Computed values

Within ωB97M-V//PBE0-D3(BJ) in PySCF, the gas-phase reaction HfCl4(NCMe) → HfCl4 + MeCN (NCMe: acetonitrile) (remark: not checked against measurements) is found to have a BDE at 298 K of 71.1 kJ mol⁻¹.

Within hybrid DFT (HSE06), an adatom of Pt on free-standing monolayer phosphorene is found to have an equilibrium charge state at midgap of 0.00 e and a single stable charge state of 0.00 e.